DFT results

We ran TPSS on V5B2Si T2 phase and found that its near-Fermi-level density of states (DOS, window half-width ≈ 0.4 eV) is 0.471 states/eV per atom. When Hf2Ru2AsP (P-6) is calculated with r2SCAN+rVV10, the near-Fermi-level density of states (DOS, window half-width ≈ 0.4 eV) is 0.427 states/eV per atom.